Calculated properties

| Crystal | Case | Functional | Remark | F–Cl bond length [Å] | Vertical distance above the highest heavy atom of the adsorbate-free surface [Å] |
|---|---|---|---|---|---|
| amorphous InGaZnO4 with 6.9 OH per nm² | F atom (in a molecule with no bond to the surface; bonded to Cl) of intact adsorbed ClF3, coverage 0.86 per nm² | r2SCAN+rVV10 | one small patch, and a learned potential made the glass; the surface is metastable, as it has a lower form; at best metastable, as a reacted form is lower | 1.88 | -0.2 |